Calculated properties

crystal  symmetry  method  result
tetragonal Y2CdGe2  P4/mbm  DFT (r2SCAN)  bulk modulus B 80 GPa
LiSrCu  Pnma  DFT (r2SCAN)  RMS Fermi velocity v_F,rms 5.64 10⁵ m/s; a-axis plasma frequency 3.71 eV; plasma energy along the b direction 3.83 eV; plasma frequency ω_p along c 3.33 eV
Nb2InC MAX phase  -  G₀W₀@r2SCAN  G0W0 electron lifetime at 2 eV 6.4 fs; mean free path for inelastic scattering of 2 eV electrons at the G0W0 level 2.2 nm; mean free path for inelastic scattering of 5 eV electrons at the G0W0 level 0.8 nm; inelastic lifetime τ of 2 eV holes in the G0W0 approximation 8.6 fs; hot-hole inelastic mean free path λ_h at 2 eV from one-shot GW 2.9 nm
tetragonal CuAl5Te8  P-42m  strained cells' levels (r2SCAN, without spin-orbit coupling)  hole deformation potential Ξ_h 1.6 eV